| Formula | Symmetry | Functional | Calculated least direct gap with spin-orbit coupling [eV] |
|---|---|---|---|
| C14H13IN2PdS | P-1 | r2SCAN+rVV10 | 1.51 |
| Cs6Au5Br | C2/m | r²SCAN | 2.67 |
| C2H12N2O16S3U2 | P1 | r2SCAN+rVV10 | 2.24 |
| CsBiBe2Cl8 | R-3 | r2SCAN+rVV10 | 2.67 |
| Rb2KScI6 | Fm-3m | r2SCAN+rVV10 | 2.51 |
| Ca2Pt3O8 | C2/m | r²SCAN | 1.85 |
| TlCd2SbO6 | R3 | r²SCAN | 0.62 |
| Tl5AgI6 | C2/m | r2SCAN+rVV10 | 2.18 |
| SrPbSiS4 | P21/m | r2SCAN+rVV10 | 2.21 |
| BaAl4Te7 | Pmn21 | r2SCAN+rVV10 | 1.68 |
| SnSiO3 | R-3 | r2SCAN+rVV10 | 3.24 |
| K2AgSbBr6 | P21/c | r2SCAN+rVV10 | 2.08 |
| BiAl2BO6 | C2/c | r²SCAN | 3.41 |
| Tl2MgCl3F | Immm | r2SCAN+rVV10 | 2.70 |
| PbCd2F6 | C2/m | r²SCAN | 4.46 |
| KNpF8 | P4/nmm | r²SCAN | 1.47 |